Calculated properties

| crystal | symmetry | case | theory | remark | highest zone-center phonon frequency [cm-1] |
|---|---|---|---|---|---|
| Cr2Ni | Fd-3m | - | r²SCAN | without LO-TO splitting | 324 |
| hexagonal Hf2S | No. 194 | ε_biax = +0.75% in the (0001) plane | MACE-MPA-0 (machine-learned potential) | without LO-TO splitting | 277 |
| tetragonal Li4S4Zr | No. 121 | - | r²SCAN | without LO-TO splitting | 460 |
| rhombohedral Cd4MgSe3Te2 | No. 160 | - | PET-MAD-S 1.6 (machine-learned potential) | without LO-TO splitting | 280 |